DFT results

DFT-r2SCAN gives a Ga atom (bonded to 4 O; 3.90 Å from the defect) at interstitial H (charge -1; as a hydroxyl; nearest metals In at 2.6 Å, In at 2.7 Å, Ga at 2.8 Å, In at 2.8 Å and In at 3.0 Å) in non-crystalline InGaZnO4 formed by cooling at 270 kelvin per picosecond (remark: not checked against measurements; a learned potential made the glass; metals trap two of the electrons, and in HSE06 such forms are almost never as stable as charge +1; includes a lasting rearrangement of the glass; without the cell's charged background, about 0.2 eV higher per unit of positive charge; with the core hole its sign may differ) an initial-state Ga 1s core-level shift (CLS) from the mean Ga binding energy in the defect-free film of 0.12 eV and an initial-state Ga 1s core-level binding energy shift relative to the same atom in the defect-free structure of 0.19 eV.